DFT results

According to DFT-r2SCAN, the (110) surface of IrRhAl2 (space group Fm-3m) (8.4 Å film) has a surface energy γ of 2.07 J/m². At the DFT-HSE06 level, BaMgCu (space group P4/nmm, No. 129) shows a density of states within about 0.4 eV of the Fermi energy of 0.616 states/eV per atom. According to BLYP, BaPdO3 (space group P6_3mc, No. 186) has an atomic volume of 16.3 Å³/atom. According to DFT-r2SCAN, the point defect B_Ge (site 2 of 2) in ordered Sn0.25Ge0.75O2 (space group C2, No. 5) (substituted fraction x = 1/6) has a net magnetic moment of the simulation cell (spin only) of 1 μ_B and a maximum local spin moment of 0.301 μ_B.